Simulation summary

crystal & space group & case & functional & result & experimental value \\
\hline
Cu₄TiTe₄ & I-42m & T/K = 300 & r2SCAN & κ_L,a 4.0 W/(m K); b-axis lattice thermal conductivity 4.0 W/(m K); LTC along the c-axis 3.4 W/(m K) & - \\
27H-SiC & P3m1 & - & r2SCAN & position of the strongest Raman peak 789 cm⁻¹; percent of the area under the Raman spectrum due to the strongest band 32; Raman efficiency of the strongest peak 49 ×10⁻⁹ per cm per sr; Raman scattering efficiency integrated over the whole spectrum 150 ×10⁻⁹ per cm per sr; average electronic dielectric constant 6.61 & SiC (α): electronic permittivity 6.7 (from n squared) \\
wittichenite BiCu₃S₃ & - & - & r2SCAN & frequency of the most intense IR-active phonon 280 cm⁻¹; integrated molar absorption coefficient of the strongest IR band 144 km/mol; sum of IR intensities 1120 km/mol; highest polar longitudinal optical phonon frequency 346 cm⁻¹ & - \\
orthorhombic perovskite SrHfO₃ & Pnma & conduction-band electrons & HSE06 + spin-orbit coupling & thermopower at room temperature for a doping level of 1e+18 cm⁻³ -488 μV K⁻¹; thermopower at room temperature for a doping level of 1e+19 cm⁻³ -296 μV K⁻¹; thermopower at room temperature for a doping level of 1e+20 cm⁻³ -134 μV K⁻¹; thermopower at room temperature for a doping level of 1e+21 cm⁻³ -47 μV K⁻¹ & - \\